Within DFT-HSE06, W3P2N (R32) (remark: doubtful: it includes the strain energy of another functional's geometry) is found to have an enthalpy of mixing ΔH_mix from the P-6m2 end members WN and WP of 251.9 meV per atom.